First-principles data

freestanding (101)-oriented HfO₂ thin film 8 cation layers thick, cut from the ferroelectric orthorhombic Pca2_1 phase, c as the polar axis, 3 surface oxygen exchanged one-for-one for NH on each side per 36 Å² cell / HSE06 on r2SCAN+rVV10 geometries (remark: not checked against measurements) / relative energy of the parent bulk polymorph, referenced to bulk monoclinic P21/c 72.4 meV per cation
a free-standing (001) film of 2 cation layers cut from tetragonal (P42/nmc) ZrO2, indexed on a 3.6 × 3.6 × 5.2 Å cell, with 2 H2O taken up on each face per 26 Å² cell / PBEsol on r2SCAN+rVV10 geometries (remark: not checked against measurements) / relative energy of the parent bulk polymorph, referenced to bulk monoclinic P21/c 78.7 meV per cation
T-phase (P42/nmc) Hf₀.₅Zr₀.₅O₂ (110) film with 8 layers of metal ions and vacuum on both sides, Miller indices referred to a 3.6 × 3.6 × 5.2 Å cell, alternating Hf and Zr planes, 2 O each replaced by 2 F per surface per 26 Å² cell / PBEsol on r2SCAN+rVV10 geometries (remark: not checked against measurements) / relative energy of the parent bulk polymorph, referenced to bulk monoclinic P21/c 106.6 meV per cation